Calculated properties

Crystal; Space group; System; Method; Remark; Result
ReBa₂LiN₄; P2₁/m; Re self-interstitial; r2SCAN with HSE06 band edges; -; "transition level above valence band (+1/0) 1.96 eV; transition level below conduction band (+1/0) 0.86 eV"
RbDyS2; R-3m; interstitial Dy; r2SCAN+rVV10 with HSE06 band edges; 4f levels left out; "transition level above valence band (+3/+2) 2.26 eV; transition level below conduction band (+3/+2) 0.94 eV; transition level above valence band (+2/+1) 2.75 eV; transition level below conduction band (+2/+1) 0.44 eV; transition level above valence band (+1/0) 2.77 eV; transition level below conduction band (+1/0) 0.43 eV"
AlSiSe₃; P3̄1m; vacancy on the Al sublattice; r2SCAN+rVV10 with HSE06 band edges; further charges may be stable; "transition level above valence band (-2/-3) 1.89 eV; transition level below conduction band (-2/-3) 0.62 eV"
Ca₈SrAs₆; R3̄; interstitial H atom; DD-RSH-CAM; -; "transition level above valence band (+1/-1) 1.05 eV; transition level below conduction band (+1/-1) 1.28 eV"
V₂SnSrO₈; C2/c; vacancy on the Sn sublattice; r2SCAN with HSE06 band edges; further charges may be stable; "transition level above valence band (+3/+2) 0.32 eV; transition level below conduction band (+3/+2) 4.54 eV; transition level above valence band (+2/+1) 0.73 eV; transition level below conduction band (+2/+1) 4.12 eV; transition level above valence band (+1/0) 1.41 eV; transition level below conduction band (+1/0) 3.44 eV"
ThNBr; P4/nmm; N-on-Br antisite defect; DD-RSH-CAM; further charges may be stable; "transition level above valence band (+4/+3) 0.83 eV; transition level below conduction band (+4/+3) 3.32 eV; transition level above valence band (+3/+2) 0.93 eV; transition level below conduction band (+3/+2) 3.22 eV; transition level above valence band (+2/+1) 1.24 eV; transition level below conduction band (+2/+1) 2.91 eV"
HfS2; P63/mmc; Ta on Hf's site; r2SCAN+rVV10 with HSE06 band edges; further charges may be stable; "transition level above valence band (+1/0) 1.21 eV; transition level below conduction band (+1/0) 0.67 eV"
2H-MoS2; P63/mmc; interstitial W; HSE06; -; "transition level above valence band (+3/+2) 0.37 eV; transition level below conduction band (+3/+2) 1.08 eV; transition level above valence band (+2/+1) 0.79 eV; transition level below conduction band (+2/+1) 0.66 eV"